crystal & symmetry & functional & result \\
\hline
Ca3Si2O6(OH)2·2H2O & Cc & r2SCAN & m*h,b 2.1 mₑ; hole mass 14° off the ab-plane normal 6.2 mₑ; hole eff. mass (14° from a) 42 mₑ \\
La6IrPt5 & C2/m & r2SCAN & real part of the relative permittivity at 633 nm -8.5; imaginary permittivity ε″ at 633 nm 28 \\
Y5SeS4 & C2/m & r2SCAN & elastic tensor component C46 -29.3 GPa \\
Sr2CuAu2 & No. 12 & r2SCAN & interband contribution to ε2 at 3 eV 6.5; interband contribution to ε2 at 5 eV 3.5 \\
Y8IrGe3Te4 & No. 166 & r2SCAN+rVV10 & average Bader volume of Y 16.4 Å³; average Bader volume of Ir 35.5 Å³; average Bader volume of Ge 35.2 Å³; average Bader volume of Te 40.5 Å³ \\
C12H16BN6NaS3 & No. 2 & r2SCAN+rVV10 & mean atoms-in-molecules (AIM) charge on Na 0.88 e; mean atoms-in-molecules (AIM) charge on B 2.19 e; mean atoms-in-molecules (AIM) charge on C 0.44 e; mean atoms-in-molecules (AIM) charge on N -1.41 e; mean atoms-in-molecules (AIM) charge on H 0.04 e; mean atoms-in-molecules (AIM) charge on S -0.18 e \\
NaPtVO5 & No. 15 & r2SCAN & net spin magnetic moment including spin–orbit interaction 0.17 μB per formula unit \\
Pd7AgSb2 & No. 139 & r2SCAN & real part of the relative permittivity at 633 nm -6.4; imaginary permittivity ε″ at 633 nm 16 \\